formula  symmetry  functional  result
Ga$_{4}$Pt$_{3}$MnCa$_{2}$  P$\bar{4}$m2  DFT-r2SCAN  maximum ρλ over the transport axes 39.2 ×10⁻¹⁶ Ω m²
InRh$_{5}$Y$_{2}$Si$_{2}$  P4/mbm  DFT-r2SCAN  maximum ρλ over the transport axes 64.4 ×10⁻¹⁶ Ω m²
AgAuZn5  Imma  DFT-r2SCAN  maximum ρλ over the transport axes 16.5 ×10⁻¹⁶ Ω m²
CuRhYLa  Amm2  DFT-r2SCAN  maximum ρλ over the transport axes 22.5 ×10⁻¹⁶ Ω m²
Ga$_{2}$Mg$_{2}$Ca$_{2}$Sr  R$\bar{3}$m  DFT-r2SCAN  maximum ρλ over the transport axes 52.1 ×10⁻¹⁶ Ω m²
TaMnNi2  P4/mmm  DFT-r2SCAN  maximum ρλ over the transport axes 14.3 ×10⁻¹⁶ Ω m²; spin polarisation of the current -64 %
InAu$_{2}$Ag$_{2}$  C2/m  DFT-r2SCAN  maximum ρλ over the transport axes 13.3 ×10⁻¹⁶ Ω m²
Zn$_{3}$Ni$_{2}$Ba  Cmcm  DFT-r2SCAN  maximum ρλ over the transport axes 21.2 ×10⁻¹⁶ Ω m²
InSc$_{2}$Si  Amm2  DFT-r2SCAN  maximum ρλ over the transport axes 35.2 ×10⁻¹⁶ Ω m²
NbUB$_{4}$  P6/mmm  DFT-r2SCAN  maximum ρλ over the transport axes 34.2 ×10⁻¹⁶ Ω m²
Eu2Fe2Ge2C  C2/m  DFT-r2SCAN  maximum ρλ over the transport axes 53.6 ×10⁻¹⁶ Ω m²; spin polarisation of the current 12 %
PtRh$_{3}$La$_{4}$  Pmm2  DFT-r2SCAN  maximum ρλ over the transport axes 23.3 ×10⁻¹⁶ Ω m²
VIrGa  P-62m  DFT-r2SCAN  maximum ρλ over the transport axes 49.7 ×10⁻¹⁶ Ω m²
Ga$_{4}$Ir$_{2}$Ba$_{3}$  C2/m  DFT-r2SCAN  maximum ρλ over the transport axes 39.4 ×10⁻¹⁶ Ω m²
SiB$_{6}$  R$\bar{3}$m  DFT-r2SCAN  maximum ρλ over the transport axes 86.7 ×10⁻¹⁶ Ω m²; spin polarisation of the current -24 %
Sn$_{6}$Zr$_{5}$Sc$_{5}$  Amm2  DFT-r2SCAN  maximum ρλ over the transport axes 49.4 ×10⁻¹⁶ Ω m²
In$_{3}$ZnTi$_{12}$  P4/mmm  DFT-r2SCAN  maximum ρλ over the transport axes 26.4 ×10⁻¹⁶ Ω m²; spin polarisation of the current 17 %
TaCuGe2  P4/nmm  DFT-r2SCAN  maximum ρλ over the transport axes 64.5 ×10⁻¹⁶ Ω m²
Ca$_{4}$GeAs  P4/mmm  DFT-r2SCAN  maximum ρλ over the transport axes 33.4 ×10⁻¹⁶ Ω m²
Bi$_{4}$Ba$_{8}$O$_{3}$  I4/mmm  r²SCAN+rVV10  maximum ρλ over the transport axes 243 ×10⁻¹⁶ Ω m²
CrFeRbTe$_{3}$  P2$_{1}$/m  r²SCAN+rVV10  maximum ρλ over the transport axes 808 ×10⁻¹⁶ Ω m²; spin polarisation of the current 34 %
VMnIr6  P4/mmm  DFT-r2SCAN  maximum ρλ over the transport axes 10.5 ×10⁻¹⁶ Ω m²; spin polarisation of the current 10 %
Ga$_{2}$Zn$_{4}$Hf$_{3}$  C2/m  DFT-r2SCAN  maximum ρλ over the transport axes 22.7 ×10⁻¹⁶ Ω m²
Zn$_{3}$AgPt$_{4}$Sr$_{2}$  P$\bar{4}$m2  DFT-r2SCAN  maximum ρλ over the transport axes 30.9 ×10⁻¹⁶ Ω m²
BiY$_{4}$Se$_{2}$  Cmcm  r²SCAN+rVV10  maximum ρλ over the transport axes 57.4 ×10⁻¹⁶ Ω m²
Sn$_{2}$AgSr$_{2}$  C2/m  DFT-r2SCAN  maximum ρλ over the transport axes 64.1 ×10⁻¹⁶ Ω m²
SnIr$_{2}$La$_{4}$  Cmcm  DFT-r2SCAN  maximum ρλ over the transport axes 46.4 ×10⁻¹⁶ Ω m²
AuAgSr$_{4}$N  Cmcm  DFT-r2SCAN  maximum ρλ over the transport axes 36.1 ×10⁻¹⁶ Ω m²
In$_{6}$Sc$_{5}$La  Immm  DFT-r2SCAN  maximum ρλ over the transport axes 29.0 ×10⁻¹⁶ Ω m²
AlPtSc$_{2}$  P4/mmm  DFT-r2SCAN  maximum ρλ over the transport axes 24.6 ×10⁻¹⁶ Ω m²
Cu$_{2}$Pt$_{2}$Ge  R$\bar{3}$m  DFT-r2SCAN  maximum ρλ over the transport axes 23.0 ×10⁻¹⁶ Ω m²
Sn$_{3}$AuIr$_{4}$La$_{2}$  P$\bar{4}$m2  DFT-r2SCAN  maximum ρλ over the transport axes 44.3 ×10⁻¹⁶ Ω m²